Task: estimate the r2SCAN meta-GGA result for Ta2W3 (R-3m).
Answer: electronic DOS in a window of about ±0.2 eV centered on the Fermi energy 0.399 states/eV per atom

Task: estimate the optB88-vdW result for the (100) surface of Hf4Se (I-42d) (4.1 Å film).
Answer: E_vac − EF 2.82 eV

Q: What does DFT (PBEsol) give for a (110) slab of Al4Pd3Mn (P4/mmm, No. 123) (6.3 Å thin film)?
A: The net magnetic moment μ is 0.34 μ_B/atom.

Task: estimate the DFT (PBEsol) result for SrAu4CuGa2 (R-3m).
Answer: atomic volume 19.1 A^3/atom

Task: estimate the DFT (PBEsol) result for Au on the Co site in Co4FeTi (F-43m, No. 216) (on 1 of 16 sublattice sites) (remark: doubtful).
Answer: energy of substitution 1.10 eV

Task: estimate the HISS+SOC result for the (001) surface of Nb2RhAu2 (Immm) (14.3 Å film).
Answer: electronic DOS in a window of about ±0.2 eV centered on the Fermi energy 0.620 states/eV per atom

Q: What does DFT (PBEsol) give for BiAu2Ag2In2Sb (Amm2, No. 38) (remark: doubtful: the cell and its end members may not have kept one structure)?
A: The E_mix (ref. In2Au4BiSb and In2Ag4BiSb, both Amm2) is -0.420 meV atom⁻¹.

Task: estimate the DFT-LDA result for a neutral Cd-on-Hg antisite in HgCdS2 (I-42d, No. 122) (32-site supercell, all Δμ = 0 relative to the elemental phases) (remark: doubtful: it includes the strain energy of another functional's geometry).
Answer: defect formation energy -0.78 eV